{"compound": "amorphous InGaZnO4 (a-InGaZnO4)", "system": "Zn atom (bonded to 5 O; to 4 O without the defect; 3.84 Å from the defect) at an O vacancy holding one H (charge +1; as H on metal; the missing O was bonded to 1 In, 1 Ga and 2 Zn; nearest metals Ga at 1.9 Å, In at 2.3 Å, Zn at 2.6 Å, Zn at 3.1 Å and In at 3.6 Å)", "method": "LAK on r2SCAN geometries", "remark": "such values missed their lab check; a learned potential made the glass; includes a lasting rearrangement of the glass", "⁶⁷Zn quadrupolar coupling constant C_Q [MHz]": -22.0}